{"formula": "tetragonal Pb2ZrSnO6", "sg": "I4mm", "xc": "DFT-PBE", "computed energy band gap [eV]": 2.38}
{"formula": "cubic RbMo2O6", "sg": "Fd-3m", "xc": "DFT (LDA)", "computed energy band gap [eV]": 0.00}